Calculated properties

[PET-OMat-S (machine-learned potential)] hexagonal InGaO3 in P63/mmc, -4.5% biaxial strain in the (11-20) plane: strain energy per atom = 36.16 meV/atom, ⟨σ_∥⟩ (tension positive) = -10.44 GPa
[PBE] L12 PtNi3 in Pm-3m, on the lattice of MnNi3: mean nearest-neighbour distance = 2.522 Å, average distance from the Pt site to its 12 nearest neighbors = 2.522 Å
[PBEsol] D03 Mn3Ga, ferromagnetic order: cell volume per atom = 11 Å^3/atom
[PBEsol] LiPtInGa in F-43m, on the lattice of LiPtAgGa: lowest zone-center optical phonon frequency (negative if imaginary) = 142.9 1/cm
[HSE06@PBE] RbLiTa2O6 in Amm2, -3% biaxial strain in the (001) plane, other dimensions held: calculated E_g (direct) = 4.890 eV
[SevenNet-l3i5 (machine-learned potential)] Fe2Re in P6_3/mmc: G_H = 126.4 GPa, Young's modulus (Voigt–Reuss–Hill average) = 326.9 GPa, C11 = 456.2 GPa, C12 = 162.2 GPa, C13 = 175.1 GPa, C33 = 433.2 GPa
[PBE] AuCrO2 in R-3m: maximum site-projected spin moment = 2.429 μ_B
[PBE] V6Co8Ni8Ge7 in Fm-3m: calculated E_CBM − E_VBM over the mesh k-points only (may exceed the true E_g, taken as 0 if below 0.1 eV) = 0.00 eV
[PBEsol] CsScCl4 in P4_2/nmc, biaxially strained by +1% in the (001) plane: harmonic mean of the directional hole effective masses = 2.072 m0
[PBE] Ag2TaNbO6 in R3, +1% biaxial strain in the (0001) plane: unit-cell parameter a = 5.625 Å, unit-cell parameter c = 13.85 Å, ρ = 7.687 g cm⁻³, mean nearest-neighbour distance = 2.040 Å, minimum first-shell coordination distance d_min of Nb = 1.923 Å, longest Nb bond length in the first coordination shell = 2.121 Å
[BLYP] alpha-Li3N, +0.5% [0001] uniaxial strain: calculated energy band gap = 1.3 eV; vs expt.: unstrained Li3N (P6/mmm): band gap = 2.2 eV (300 K)
[PBE+D3(BJ)] MgSn3O4 in Cm: formation energy per atom = -1.5 eV/atom
[PBE] CGeSi10 in Cm: electronic DOS in a window of about ±0.4 eV centered on the Fermi energy = 0.080 states/eV per atom
[PBE] Sn2SSe in Pmm2, -2% biaxial strain in the (001) plane: longest Sn bond length in the first coordination shell = 3.254 Å, perpendicular strain ε_⊥ along the (001) normal = 1.842 %
[PET-OMat-S+D3(BJ) (machine-learned potential)] LiAgGa2S4 in I-42m: cell volume per atom = 20 Å^3/atom
[CHGNet 0.3.0+D3(BJ) (machine-learned potential)] W4S3Se5 in Cm, +0.75% biaxial strain in the (100) plane: strain energy per atom = 1.300 meV/atom, ⟨σ_∥⟩ (tension positive) = 1.593 GPa